Computed values

With BEEF-vdW, we obtain for Sn4Te2S3Se3 [P3m1] (remark: doubtful: it relaxed to a cell whose proportions differ from the given one's by over 8%) a hole effective mass (harmonic mean over directions) of 0.583 m_0 and an enthalpy of mixing ΔH_mix from the P3m1 end members Sn4S5Se3 and Sn4Te5Se3 of 8.828 meV atom⁻¹.